Calculated properties

[a search for hops corrected in HSE06 (with a learned potential, which alone relaxed some or all structures)] B3O6Sb in C2, monoclinic, ion: Ag, by: interstitial, directions: 1: Em (Ag_i, lowest-barrier path, HSE06) = 0.584 eV
[HSE06 (on a learned potential's structures, which DFT didn't relax again where its forces were small, with any size correction from that potential's own relaxations, and in HSE06's lattice)] InO4V in Cmcm, orthorhombic, ion: Ag, by: interstitial, directions: 1: Em (Ag_i, lowest-barrier path, HSE06) = 2.099 eV